Computed values

We ran r2SCAN+rVV10 on the reaction AsH2C(CH3)3(g) → AsHC(CH3)3* + H* (dissociative adsorption; AsHC(CH3)3 goes to the Al atom and H to the Sb atom) at two bonded surface atoms (bare Al and bare Sb) on clean AlSb(110) (1.61 nm² cell) and found that its transition-state interatomic distance of the As–Al bond made in the reaction is 2.48 angstrom, its transition-state interatomic distance of the H–Sb bond made in the reaction is 1.90 angstrom, its transition-state interatomic distance of the As–H bond broken in the reaction is 1.97 angstrom and its lower bound on ν‡ (imaginary mode, absolute value) is 583 1/cm.